{"formula": "KCdAs", "sg": "#129", "xc": "HSEsol", "formation enthalpy [eV atom⁻¹]": -0.5}
{"formula": "K6CaSi8", "sg": "Pa-3", "xc": "r2SCAN", "formation enthalpy [eV atom⁻¹]": -0.1}
{"formula": "D022-Mn3Ge", "sg": "I4/mmm", "xc": "r2SCAN", "formation enthalpy [eV atom⁻¹]": -0.1}
{"formula": "Ac2NiMnO6", "sg": "#123", "xc": "r2SCAN+U", "formation enthalpy [eV atom⁻¹]": -2.8}
{"formula": "SrZn2Sb2", "sg": "#164", "xc": "r2SCAN", "formation enthalpy [eV atom⁻¹]": -0.6}
{"formula": "SrHgGa", "sg": "#194", "xc": "r2SCAN", "formation enthalpy [eV atom⁻¹]": -0.5}
{"formula": "NiMnFe2O6", "sg": "R3", "xc": "PBE", "formation enthalpy [eV atom⁻¹]": -1.3}
{"formula": "KLi2BN2", "sg": "#139", "xc": "PBE", "formation enthalpy [eV atom⁻¹]": -0.7}